r2SCAN meta-GGA run on Sr2CdO3 (I4/mmm) finished: average volume per atom = 15.8 Å3/atom
WC run on ordered Mg0.75Zn0.25Se (I-42m) finished: conduction-band effective mass = 0.16 m_0
evGW@r²SCAN run on Li5CuO4 (C2/m) finished: theoretical minimum direct band gap = 4.925 eV
rev-vdW-DF2 run on TiVGe (I4/mmm) finished: average volume per atom = 15.1 Å3/atom
HSE06 hybrid DFT run on ordered In0.5Al0.5As0.25P0.75 (P3m1) finished: lowest optical-branch frequency at the BZ center (negative for an imaginary mode) = 45.74 cm⁻¹
PET-OMat-S+D3(BJ) (machine-learned potential) run on KNbTe2 (P63/mmc) finished: E_f = -0.68 eV/atom
r²SCAN+D3(BJ) run on In2Ga4TeS3Se2 (Cm) finished: theoretical band-gap energy = 1.61 eV
r²SCAN+D3(BJ)-ATM+SOC run on In4AlN5 (I-4m2) finished: average volume per atom = 14.3 Å3/atom